First-principles data

[DFT (PBEsol)] Bi₄Sn₄RbCs₃ (space group #8): energy of mixing from CsSnBi and RbSnBi in the P63mc structure = 0.442 meV/atom